| crystal | symmetry | method | bulk modulus [GPa] |
|---|---|---|---|
| L12 Fe₃Pd | Pm3̄m | SevenNet-l3i5 (machine-learned potential) | 143 |